First-principles data

At the PET-MAD-S 1.6 (machine-learned potential) level, SrAg$_2$Ga$_2$ in I4/mmm, #139 (remark: doubtful: it relaxed to a cell whose proportions differ from the given one's by over 8%) shows a bulk elastic modulus of 61 GPa.

According to HSE06 hybrid DFT, Ba$_3$SrTa$_2$O$_9$ in P$\bar{3}$m1, #164 (+2.4% biaxial strain parallel to (10$\bar{1}$0), zero out-of-plane strain) has a calculated electronic band gap of 5.00 eV.

According to rVV10, SnSi$_2$P$_3$ in P1, #1 (remark: doubtful: it relaxed to a cell whose proportions differ from the given one's by over 8%) has a largest normal-mode wavenumber at the simulation cell's Brillouin-zone center of 486.0 cm-1 and an E$_{mix}$ (ref. SiP and SnP, both R3m) of 25.50 meV per atom.

At the HSE06 hybrid DFT level, Sc4As3S in Cmmm (-1% biaxial strain in the (001) plane) shows a lowest zone-center optical phonon frequency (negative if imaginary) of 115.0 cm-1.

According to HSE06 hybrid DFT, LaAg$_2$Al$_2$ in I4/mmm, #139 (uniaxial strain ε = +2% along [110]) has a lowest zone-center optical phonon frequency (negative if imaginary) of 52.59 cm-1.

At the DFT-LDA level, Hf$_2$SnSSe$_5$ in Cm, #8 (uniaxially strained by +3% along [010], zero transverse strain) shows a calculated electronic band gap of 0.00 eV.

According to r2SCAN meta-GGA, Y2CuGa in Fm-3m (remark: doubtful: two programs disagree under PBEsol) has a λ$_{ep}$ of 0.554.

At the MACE-MPA-0 (machine-learned potential) level, TiNbSi4 in P-1 shows a bulk elastic modulus of 163 GPa.

According to r2SCAN meta-GGA, ZrRu2Si in Fm-3m (-3% uniaxial strain along [001], other dimensions held) has a ⟨d$_{NN}$⟩ of 2.650 Å, a minimum first-shell distance around Ru of 2.650 Å and a longest Ru–neighbour distance in the first coordination sphere of 2.650 Å.

According to HISS, Mg$_3$ZnSe$_2$Te$_2$ in Amm2, #38 (remark: doubtful) has a reciprocal of the direction-averaged inverse hole effective mass of 0.435 m₀.

According to DFT (PBEsol), Sr$_6$Ca$_2$N$_4$Se in R3m, #160 (remark: doubtful: the gap is so narrow that the bands may be inverted) has an electron band mass of 0.85 m₀.

At the r2SCAN meta-GGA level, Al$_4$SiGe$_3$P$_4$ in Cm, #8 (ε$_{biax}$ = -2% in the (001) plane) shows a lattice parameter along the a axis of 19.05 Å, a cell length b of 3.824 Å, a unit-cell parameter c of 6.825 Å, a ρ of 3.213 g/cc, a ⟨d$_{NN}$⟩ of 2.347 Å and a minimum first-shell distance around Al of 2.335 Å.

According to r2SCAN meta-GGA, BaMgPH in P6$_3$mc, #186 has a lowest zone-center optical phonon frequency (negative if imaginary) of 67.72 cm-1, an average electronic part of the relative permittivity of 6.071 and an orientationally averaged refractive index in the long-wavelength limit of 2.464.

At the HSE06 hybrid DFT level, GeTiO$_4$ in Cc, #9 (ε$_{biax}$ = -2% in the (100) plane) shows a calculated lowest direct bandgap of 6.296 eV, a ΔE vs. the undeformed cell of 0.906 meV per atom and an average in-plane stress (tensile positive) of -0.293 GPa.

According to DFT (PBEsol), ZrPt3Si2 in P6/mmm has an elastic stiffness coefficient c$_{33}$ of 390.8 GPa, an elastic stiffness coefficient c$_{44}$ of 43.83 GPa, a Poisson's ratio (Voigt–Reuss–Hill average) of 0.377, a longitudinal wave speed c$_L$ in a polycrystal of 4.749 km s⁻¹, a transverse wave speed c$_T$ in a polycrystalline solid of 2.111 km s⁻¹ and an elastic-constant Debye temperature T$_D$ of 281.8 K.

At the DFT (PBEsol) level, cuprous aluminum tetrachloride (CuAlCl$_4$) in I$\bar{4}$, #82 shows a largest normal-mode wavenumber at the simulation cell's Brillouin-zone center of 491.8 cm-1.

According to r2SCAN meta-GGA, MgAl2O4 spinel in Fd-3m has a lattice parameter along the a axis of 8.084 Å, a ρ of 3.577 g/cc, a ⟨d$_{NN}$⟩ of 1.921 Å, a minimum first-shell distance around O of 1.918 Å and a longest O–neighbour distance in the first coordination sphere of 1.940 Å. Measurements on it find a = 8.08 Å (spinel, 299 K, X-ray diffraction) and a density of 3.6 g/cm³ (spinel, 298 K).

At the DFT (PBEsol) level, Ba3BN3 in P4/mmm shows a ΔH$_f$ of -0.89 eV/atom.

At the r2SCAN-L level, Ir$_5$Pt$_3$ in P4/mmm, #123 (P = 7.5 GPa) shows a mean density of states in a window of roughly ±0.2 eV centred on E$_F$ of 1.315 states/eV per atom.

According to DFT-LDA, BaSrMg$_2$ in P4/mmm, #123 has a volume of 35.5 Å³/atom.

At the mBJ level, Mg$_2$Cd$_2$Se$_3$S in Imm2, #44 shows a reciprocal of the direction-averaged inverse hole effective mass of 0.499 m₀.

At the DD-r2SCANH level, SrMg$_2$H$_6$ in P4/mmm, #123 (P = 12 GPa) shows a calculated lowest direct bandgap of 4.876 eV.

According to r2SCAN meta-GGA, ZnCdO$_2$ in P4/mmm, #123 (uniaxial strain ε = +2.4% along [001]) has a lowest zone-center optical phonon frequency (negative if imaginary) of -156.8 cm-1.

According to rMS-RPBEl, Sc4TiVPt6 in C2/m (remark: doubtful: it includes the strain energy of another functional's geometry) has a ΔH$_f$ of -1.03 eV/atom.

According to vdW-DF3-opt2, BaSr3CaO5 in Cm has a volume of 17.3 Å³/atom.

According to rSCAN, Cd$_3$HgSb$_4$AsP$_3$ in Cm, #8 (remark: doubtful: it includes the strain energy of another functional's geometry) has a ΔH$_f$ of 0.16 eV/atom.

According to PBEsol on HSE06 bands+SOC, B3 magnesium selenide (ε$_{biax}$ = -1.6% in the (001) plane) has an electron mobility averaged over all directions at 300 K of 319.8 cm²/(V s), a directionally averaged electron mobility in the plane of the applied strain at T = 300 K of 317.9 cm²/(V s), an out-of-plane electron mobility at 300 K under in-plane strain of 323.4 cm²/(V s), a μ$_h$ (300 K, directional average) of 18.75 cm²/(V s), a μ$_h$ (strain-plane average, 300 K) of 20.88 cm²/(V s) and a hole mobility perpendicular to the strained plane at 300 K of 14.48 cm²/(V s).

At the rVV10 level, Pt$_2$Te$_2$Cl$_3$F in P1, #1 shows a ΔH$_f$ of -0.72 eV/atom.

At the GW (G0W0@HSE06) level, GaAl$_4$As$_4$P in I$\bar{4}$m2, #119 shows a calculated electronic band gap of 1.91 eV.

At the PET-OMAD-S (machine-learned potential) level, Mo$_2$AuC in P6$_3$/mmc, #194 shows a bulk elastic modulus of 228 GPa.

According to r2SCAN meta-GGA, Th$_2$N$_2$BrCl in P4mm, #99 has an ε(0) of 22.0.

At the r2SCAN meta-GGA level, MgCd3S2Se2 in R3m (+2% biaxial strain in the (0001) plane) shows a volume of 21.5 Å³/atom.